{"compound": "PdNi₂P", "space_group": "Cmcm", "system": "(001) surface, 9.7 Å film", "method": "MVS", "theoretical band-gap energy [eV]": 0.00}
{"compound": "IrCuB", "space_group": "Fdd2", "system": "(100) surface, 8.6 Å film", "method": "r2SCAN+SOC", "theoretical band-gap energy [eV]": 0.00}
{"compound": "MgZr₄Cu", "space_group": "P4/mmm", "system": "(110) surface, 8.8 Å film", "method": "r2SCAN+D3(BJ)+SOC", "theoretical band-gap energy [eV]": 0.00}
{"compound": "Ba2Ag2Zn4GaPb", "space_group": "C2", "method": "r2SCAN meta-GGA", "theoretical band-gap energy [eV]": 0.00}
{"compound": "Pt₈Ni", "space_group": "I4/mmm", "system": "(100) surface, 8.2 Å film", "method": "r2SCAN meta-GGA", "theoretical band-gap energy [eV]": 0.00}
{"compound": "Sc₃GeS₂", "system": "(001)-oriented film, about 11 Å thick ({110} on the underlying cubic axes), with Ga for the outermost Sc", "method": "TM", "theoretical band-gap energy [eV]": 0.00}
{"compound": "MoRh₂", "space_group": "Pnma", "system": "(001) surface, 4.1 Å film", "method": "DFT (PBEsol)", "theoretical band-gap energy [eV]": 0.00, "observed": "bulk MoRh2 (ε, hexagonal, P63/mmc): band gap 0 eV (a metal, no gap)"}
{"compound": "AgCo4MnTe5Se3", "space_group": "Cm", "method": "sX-LDA", "theoretical band-gap energy [eV]": 0.00}
{"compound": "Zr6Fe7", "space_group": "R-3m", "system": "(10-11) surface, 4.2 Å film", "method": "DFT (PBEsol)", "theoretical band-gap energy [eV]": 0.00}
{"compound": "Sn₂HfSiO₆", "space_group": "R3", "system": "two-dimensional (2D) nanosheet, 2 layers", "method": "HSE06 hybrid DFT", "theoretical band-gap energy [eV]": 3.24}
{"compound": "Ba2Se3", "space_group": "Cmc21", "method": "HSE06 hybrid DFT", "theoretical band-gap energy [eV]": 1.81}
{"compound": "simple cubic polonium", "system": "(311) surface, 8.0 Å film", "method": "DFT (PBEsol)", "theoretical band-gap energy [eV]": 0.00, "observed": "bulk Po (Pm-3m): band gap 0 eV (metallic, no gap)"}